cubic ZnTe, As dopant on a Zn site (As_Zn) / DD-RSH-CAM / zero-phonon line for hole capture in charge state 0 1.42 eV / Franck-Condon shift dFC for capture of a hole by a center of charge 0 0.72 eV / avg. phonon energy (h⁺ capture at q = 0) 10 meV / Huang–Rhys factor S (lower bound, hole capture, q = 0) 73.4 / classical energy barrier for hole capture by multiphonon emission at charge 0 0.17 eV / emission maximum assuming radiative hole capture by a center of charge 0 0.70 eV
the gas-phase reaction W(OiPr)6 + H2O → W(OH)(OiPr)5 + iPrOH / r2SCAN-D4//PBE0-D3(BJ) (remark: not checked against measurements) / reaction enthalpy change, ΔH_rxn (298 K) 20.5 kJ/mol
polar Pca2₁ phase of HfO2 with 3.12 cat.% Lu and 3.12 cat.% Ta, zero stress, single Hf30LuTaO64 SQS, homogeneous polarization switching via Pbcm, O ions crossing the cation planes / DFT (r2SCAN) (remark: the same calculation in r2SCAN+rVV10 missed its lab check; real films switch at far lower fields) / intrinsic Ec from the steepest slope of the path (forward) 19.5 MV/cm / intrinsic coercive field from max. dE/dP along the path, backward switching 19.8 MV/cm
B1-phase Al0.75Sc0.25N with Ga occupying 8.33% of cation sites, unstressed, disorder represented by a single Al32Sc12Ga4N48 quasirandom cell / r2SCAN+rVV10 / crystal volume per cation-sublattice site 18.31 Å^3
amorphous In-Ga oxide (In:Ga = 2:1), O vacancy (charge +1; the missing O was bonded to 1 In and 2 Ga; nearest metals Ga at 2.0 Å, In at 2.1 Å, Ga at 2.6 Å, Ga at 2.9 Å and In at 3.6 Å) / HSE06 on r2SCAN geometries (remark: not checked against measurements; a learned potential made the glass; the structure isn't a minimum in HSE06; it may ionize in a larger cell; this form is never the stable one in HSE06) / In, Ga and H hyperfine-induced ESR width (SD of the full spectrum about its centre) 269.4 mT / standard deviation of the complete electron paramagnetic resonance line shape from hyperfine coupling to all indium, gallium and hydrogen nuclei but the single largest contributor 65.4 mT / fractional spin participation ratio in a supercell of approximately 180 atoms 0.066
the gas-phase dissociation Co(CO)2(NO)(CNMe) → Co(CO)2(NO) + CNMe, CNMe: methyl isocyanide / ωB97M-V//ωB97X-D3(BJ) (remark: not checked against measurements; spin-contaminated) / D_0 1.39 eV
W_5 cluster on monolayer MoSe2, lowest-energy geometry found, no chemical reaction with the support / rev-vdW-DF2 (remark: the same calculation in r2SCAN+rVV10 missed its lab check; rests on an intact structure that is metastable against reacting with the surface) / per-atom dissociation energy of the supported cluster into isolated adatoms 3.54 eV / detachment energy of one atom to an isolated adatom 4.48 eV / fragmentation energy into adsorbed clusters of 3 and 2 atoms 6.08 eV
CH3NCH/TiSi2(021) adsorption system (C49 phase, Si outermost layer, axes ordered a < c < b) / r2SCAN+rVV10//rev-vdW-DF2 (remark: the same calculation in rev-vdW-DF2 missed its lab check) / formation energy relative to CH4(g), NH3(g) and H2(g) 1.99 eV
clean W(110) vs. a-Si3N4, σ(NH2) = 4.3 nm⁻², σ(NH) = 4.3 nm⁻², initial uptake of triethylaluminium after the inhibitor aniline (100 Pa; a full layer wherever it stays), precursor partial pressure 10 Pa / transition-state theory on optB88-vdW//r2SCAN+rVV10 (no better than guessing on published processes) (remark: r2SCAN+rVV10 missed its lab check on sticking probabilities; first steps on ideal surfaces, not a film's selectivity; one patch of a glass that a learned potential made; the slab has a lower form; this approach missed its lab check on selectivity; uptake on W(110) may be too high) / log10 of the relative uptake rate on W(110) versus Si3N4 at 150 °C 0.0 / log10 of the relative uptake rate on W(110) versus Si3N4 at 250 °C 0.1
amorphous InZnO_x (In/Zn = 1/3), O atom (bonded to 4 Zn at 1.94 to 2.15 Å), quenched structure 2, no defects / r2SCAN with semicore states (remark: such values missed their lab check; a learned potential made the glass) / ¹⁷O NMR quadrupolar coupling parameter C_Q -1.79 MHz
monoclinic HfO2 [No. 14], Ba-N pair (Ba_Hf–N_O), charge +2, at a 3-fold site of O, C1 symmetry, atom: the defect's N, with 2 O, 2 Hf and 1 Ba as neighbours / DFT (r2SCAN) / single-atom spring constant k_max along the stiffest direction with all other atoms clamped 43.6 eV/Å² / middle eigenvalue of the on-site force-constant matrix with all other atoms held fixed 24.4 eV/Å² / on-site force constant along the softest direction (all other atoms fixed) 5.65 eV/Å²
gas-phase dissociative electron attachment e⁻ + ZrF2(NMe2) → ZrF(NMe2) + F⁻ / PBE0-D3(BJ)//ωB97X-D3(BJ) (remark: not checked against measurements; a ground state's spin is unsure) / thermochemical threshold at 0 K 3.64 eV
(100)-oriented Si0.5Ge0.5 in the 2×1 dimer reconstruction with one chemisorbed H at every dimer atom, C atom (in C4H12HfO4; bonded to 3 H and O; C-O 1.40 Å; one of 3 alike) of reacted Hf(OMe)4 (inserted into a surface Ge-Si bond), surface coverage 0.82 nm⁻² / PBEsol ΔSCF on r2SCAN+rVV10 geometries (remark: not checked against measurements; one random arrangement of the alloy; other products may be lower) / Eb(C 1s) − Eb(1s of C bonded to 3 H and O in gaseous Hf(OMe)4) -0.79 eV
zinc-blende GaSb, Te dopant on a Sb site (Te_Sb), charge +1, defect conc. 1E20 cm-3, w/o free-carrier scattering / HSE06 (partly with r2SCAN force constants) + T-matrix and Boltzmann transport (remark: the same calculation in r2SCAN missed its lab check on dopants that give free carriers; the defect's scattering is probably a little low) / lattice thermal conductivity reduction at 300 K 11 % / additional thermal resistivity at 300 K 3.1 m K/kW
the aqueous cleavage of the Si-C bond of Si(OH)3-C≡CH (a cluster model of a low-k film, as made or after a plasma) by HF2⁻, 3 further explicit waters, etchant at 1 mol/L, associative path / LC-ωPBE-D3(BJ)/SMD//B3LYP-D4 (remark: this method missed its lab check) / reactant-complex free energy at 25 °C, referenced to the free reactants 9.2 kJ/mol / Gibbs energy of activation Δ‡G for TS1 measured from the isolated reactants (formation of the Si-F bond, 25 °C) 51.8 kJ/mol / ΔG for forming the first intermediate, an adduct, from the separate reactants at 25 °C 29.6 kJ/mol / Gibbs energy of the second transition state relative to the separated reactants (Si-C breaks, 25 °C) 70.3 kJ/mol / free energy of intermediate 2, with the bond cleaved and a new group on the centre, relative to the isolated reactants at 25 °C 41.7 kJ/mol / G(TS3, 2 H transfers) − ΣG(isolated reactants) at 25 °C 47.1 kJ/mol
Cu2HfIn [Fm-3m] / DFT (r2SCAN) (remark: not checked against measurements) / PDOS_Cu-s(EF)/ΣPDOS(EF) 5 % / Cu p contribution to the projected density of states at the Fermi level 5 % / PDOS_Cu-d(EF)/ΣPDOS(EF) 14 % / PDOS_Hf-s(EF)/ΣPDOS(EF) 6 % / Hf p contribution to the projected density of states at the Fermi level 1 % / PDOS_Hf-d(EF)/ΣPDOS(EF) 55 %
near-interfacial V_O defect with one N atom added, a-HfO2 on a-InGa3Zn2O8, in the amorphous InGa3Zn2O8, 6.3 Å away from interface 1 / hybrid DFT (HSE06) (remark: one site in one model) / net spin magnetic moment in charge state +1 0.00 μB / shortest bond length of the N atom, to O, charge state +1 1.493 Å / IAO charge of the N atom, charge state +1 -0.51 e
underdense amorphous InGaZnO4 of density 4.75 g/cm³, In atom (with a share of the trapped electrons; neighbours O at 2.14, 2.14, 2.20 and 2.31 Å; nearest metal Ga at 2.78 Å; 1.9 Å from the defect) at an O vacancy (charge 0; the missing O was bonded to 1 In, 1 Ga and 1 Zn; nearest metals Ga at 1.5 Å, In at 1.9 Å, Zn at 2.2 Å, Ga at 3.3 Å and Ga at 3.4 Å) / DFT (r2SCAN) (remark: not checked against measurements; a learned potential made the glass; with the core hole its sign may differ) / initial-state In 1s core-level binding energy shift relative to the In average in the defect-free film -0.37 eV / initial-state In 1s core-level binding energy shift relative to the same atom in the defect-free structure 0.35 eV
the gas-phase dissociative ionization e⁻ + SiF(OMe) → Si(OMe)⁺ + F + 2 e⁻ / CCSD(T)//ωB97X-D3(BJ) (remark: not checked against measurements) / thermochemical threshold at 0 K 12.73 eV
hcp Co [P63/mmc], Mg on Co's site / RPBE (remark: this method missed its lab check) / lowest principal value of the force dipole tensor (positive when it dilates the crystal) 5.9 eV / middle principal value of the elastic dipole tensor Pij (positive = expands the crystal) 5.9 eV / largest principal value of the elastic dipole tensor (positive for lattice expansion) 7.0 eV
Si(111):H with one H per top Si, etch step (*Si)SiF3 + HCl(g) → *SiH + SiClF3(g) (HCl breaking the last Si-Si back bond; once the site has reacted with 2 HF), 1.15 nm² slab cell / RPBE//r2SCAN+rVV10 (remark: r2SCAN+rVV10 missed its lab check on barriers; a higher saddle may lie on the way; other bonds change too) / reaction barrier with respect to the adsorbed reactant 2.02 eV / ETS relative to the separated reactants 2.03 eV / reverse activation energy from the adsorbed products 2.72 eV
substitutional Cu at the Al site of the Σ5 (310)[001] symmetric tilt grain boundary in CsCl-type NiAl, solute at the Al site with the most free volume, 1 atom per 0.78 nm² / DFT (r2SCAN) (remark: not checked against measurements) / bulk-to-segregation-site energy difference for the solute, substitutional in bulk NiAl as reference (negative = exothermic segregation) 0.04 eV
(Y, Al) co-substituted perovskite CaTiO3 (4 Y on Ca sites and 4 Al on Ti sites per 8 formula units), single-domain crystal at 0 K modeled by one zero-stress SQS, strain held fixed, space group P1, pseudocubic lattice constants a ≤ b ≤ c / r2SCAN+rVV10 with PBEsol's Born charges and ε∞ (remark: this method missed its lab check; the perovskite cell's tilts and polarity may come from its cation order; the cell is polar, so this may be a frozen ferroelectric's response; r2SCAN+rVV10 overestimates undoped CaTiO3's permittivity) / average total (electronic + ionic) dielectric constant 33.6 / static relative permittivity along the a axis 36.2 / static dielectric tensor component εbb 34.0 / static dielectric constant along c 30.7
amorphous mixed oxide of indium, gallium and zinc in the atomic proportions 5:1:6, O atom (bonded to 3 In and 1 Zn at 1.99 to 2.31 Å), quenched structure 2, no defects / HSE06 on r2SCAN geometries (remark: such values missed their lab check; a learned potential made the glass) / ¹⁷O NMR quadrupolar coupling parameter C_Q -2.51 MHz